DFT results

We ran r²SCAN-D4//ωB97X-D3(BJ) on the gas-phase dissociative electron attachment e⁻ + Sc(OH)3 → Sc(OH)2⁻ + OH (remark: not checked against measurements) and found that its 0 K thermochemical threshold energy is 4.86 eV. We ran LAK on r²SCAN geometries on an O atom (bonded to 3 In and 1 Zn; 2.51 Å from the defect) at interstitial H (charge -1; as a hydroxyl; nearest metals In at 2.6 Å, In at 2.6 Å, Zn at 2.7 Å, In at 2.7 Å and In at 2.9 Å) in indium zinc oxide (amorphous, 1 In per 1 Zn) (remark: such values missed their lab check; a learned potential made the glass; it may ionize in a larger cell; metals trap two of the electrons, and in HSE06 such forms are almost never as stable as charge +1) and found that its ¹⁷O quadrupolar coupling constant C_Q is 2.44 MHz. When low-density amorphous SiO2 with a single Na interstitial (q = 0, mean over supercells) is calculated with r²SCAN+rVV10 on r²SCAN geometries (remark: not checked against measurements; the glass is a bond-switching model; charge or spin leaves the guest in some cells), the migration energy barrier to a distance of 10 Å, referenced to the lowest site is 0.34 eV. We ran HSE06 on the F_O–V_Zn pair in wurtzite zinc oxide (#186) (charge +1, spin 1, about Cs symmetry, nucleus: O with 3 Zn at 1.90 Å, 3.43 Å from the atom with the most spin) and found that its spin-up minus spin-down p occupation in the atom's PAW sphere is 0.055 electrons.